DFT results

1. Ca2FeCo3Si2P2 [No. 5], -2.4% isotropic strain within the (001) plane: HSE06 D(E) averaged from about 0.2 eV below to about 0.2 eV above EF 0.235 states/eV per atom, strain energy per atom 16.14 meV atom⁻¹, average in-plane normal stress (+ tensile, − compressive) -8.094 GPa